[r2SCAN+D3(BJ)] ReZrS4 (Cm): mass density = 5.757 g/cc, nearest-neighbor distance averaged over all atoms = 2.419 Å, lattice parameter along the a axis = 12.36 Å, length of lattice vector b = 3.300 Å, lattice parameter c = 5.818 Å, interaxial angle β in the conventional cell = 99.52 °
[r2SCAN+rVV10] AlBN2 (Pm), +2% uniaxial strain along [100] (remark: without LO-TO splitting): ω_max(Γ) = 1421 cm^-1
[PET-OMat-S (machine-learned potential)] Au2BaBAs (I4mm): Voigt–Reuss–Hill shear modulus = 13.29 GPa, modulus of elasticity (Hill average) = 36.82 GPa, elastic modulus C11 = 116.7 GPa, elastic modulus C12 = 42.89 GPa, elastic modulus C13 = 36.77 GPa, elastic modulus C33 = 54.58 GPa
[OFR2] Pt4Pd (R-3m): V/N = 15.0 Å^3/atom
[PBEsol+DMFT] VIr3 (P63/mmc): maximum PM-phase persistent d-shell moment = 0.070 Bohr magnetons, largest instantaneous d-electron local moment = 1.819 Bohr magnetons, quasiparticle mass renormalisation = 1.053
[hybrid DFT (HSE06)] GaAl2In3Sb6 (P31m): V/N = 32.0 Å^3/atom
[SCAN] HfYB4 (P6/mmm), 2/2 SL: calculated band gap = 0.00 eV
[AM05] Ti2MoHfSi4 (Pm): V/N = 14.8 Å^3/atom